Formula, Space group, System, Functional, Remark, Result
tetragonal AlGaSc2N4, #123, -, WC, doubtful: the gap is so narrow that the bands may be inverted, effective mass of electrons 0.29 m₀
rhombohedral Ga6InAs7, #160, -, r2SCAN meta-GGA, -, effective mass of electrons 0.04 m₀
rhombohedral Sb4Se3, #166, -1% uniaxial strain along [1-100], DFT-LDA, -, total energy per atom referenced to zero strain 0.542 meV atom⁻¹; stress along the uniaxial loading direction (positive for tension) -0.567 GPa
trigonal LiRbGeF6, #149, +3.6% shear strain between [0001] and [1-100], HSE06+BSE, -, binding energy of the lowest zero-momentum exciton 3.099 eV; optical gap (lowest bright exciton) 6.539 eV; refractive index at 589 nm including excitonic effects 1.439
cubic Al2RuTi, #216, at 12 GPa, B1WC, without LO-TO splitting, maximum zone-center phonon frequency (no LO-TO splitting) 424 1/cm
KNaSn2Bi2, P4mm, -, r2SCAN meta-GGA, -, average volume per atom 37.6 A^3/atom
orthorhombic Sn5Mg, #65, -, r2SCAN meta-GGA, -, lowest zone-center optical phonon frequency (negative if imaginary) -33.38 1/cm
GaSb4P2As3, Imm2, -, r²SCAN+rVV10, -, average DOS within approximately ±0.2 eV of the Fermi level 0.310 states/eV per atom
LaRu2SiAs, I4mm, at 6 GPa, PET-MAD-S 1.6 (machine-learned potential), -, average volume per atom 17.2 A^3/atom
MgHgZn2Se4, R3m, -, r2SCAN meta-GGA, doubtful, "κL,c(300 K) 0.429 W m-1 K-1"
NbSeS4, C2/c, -, HSE06+D3(BJ), -, enthalpy of formation -0.47 eV/atom
Ga2TeS5, P1, -, r2SCAN meta-GGA, -, length of lattice vector b 6.408 angstrom; unit-cell parameter c 6.772 angstrom